DFT results

compound	space group	case	functional	remark	mean atomic volume [Å³/atom]
Zr2NbReS8	Imm2	-0.75% uniaxial strain along [001]	r2SCAN+D3(BJ)	-	20.2
orthorhombic Mo₄Ir₂PtAg	Pmm2	+2.25% (001) biaxial strain	SevenNet-0 (machine-learned potential)	-	15.8
orthorhombic Sc₂VAsO₈	Amm2	-	PET-OMat-S (machine-learned potential)	-	13.5
chalcopyrite CdSnAs₂	I-42d	-	r²SCAN	-	28.4
tetragonal CsRbHgTe	P4/nmm	-	GGA-PBEsol	-	40.3
orthorhombic Au₂CoGeS₄	Pmn2₁	-	r²SCAN	not the ground state	21.2
hexagonal ZrRuAs	P-62m	-	r²SCAN	-	16.4
hexagonal HfPdNiAl	P-6m2	-	LDA	-	14.9
V6C3N	R3	-	GFN1-xTB (tight binding)	-	10.1
monoclinic Nb₄CoPt₃Al₄	Pm	under uniaxial strain of -0.8% in the [010] direction	r²SCAN	-	15.4
Cu4CdHgBr8	Amm2	-	HSE	-	28.6
Mg2SeS	P-4m2	-3% uniaxial strain along [100]	r²SCAN	-	24.0